Calculated properties

| Compound | Case | Theory | Remark | Result |
|---|---|---|---|---|
| antipolar o-Hf0.5Zr0.5O2 (010) film (Pbca, freestanding, 6 cation layers thick) | indexed on a 10.0 × 5.2 × 5.1 Å cell, Hf and Zr in alternate planes, with 2 × (O replaced by NH) on each face per 51 Å² cell | r2SCAN+rVV10 | not checked against measurements; sensitive to the arrangement of H; the k-mesh can miss a band edge | ionisation energy I measured to the upper of the slab's two vacuum levels 6.71 eV; IP (surface with the lower vacuum level) 6.55 eV; electron affinity of the surface with the higher vacuum level 3.36 eV; χ (surface with lower E_vac) 3.21 eV; calculated Eg (counting any surface states) 3.35 eV |
| free-standing (111) slab of monoclinic (P21/c) ZrO2 with 6 cation layers | bare, doped with 2 N for O and 1 O vacancy per 49 Å² cell, dopants in the middle layers | r2SCAN+rVV10 | not checked against measurements; the k-mesh can miss a band edge | two-surface average ionization energy (IE) 6.91 eV; electron affinity referenced to the mean vacuum level of the two surfaces 3.40 eV; calculated Eg (counting any surface states) 3.51 eV |
| slab model of the tetragonal HfO2 (100) surface (P42/nmc, free-standing, 8 cation layers) | indexed on a 3.6 × 3.6 × 5.2 Å cell, 2×1 cell, bare | r2SCAN+rVV10 | not checked against measurements; it may have no barrier to the lower form; only metastable; the k-mesh can miss a band edge | ionisation energy I measured to the upper of the slab's two vacuum levels 6.76 eV; IP (surface with the lower vacuum level) 5.16 eV; electron affinity of the surface with the higher vacuum level 3.92 eV; χ (surface with lower E_vac) 2.32 eV; calculated Eg (counting any surface states) 2.84 eV |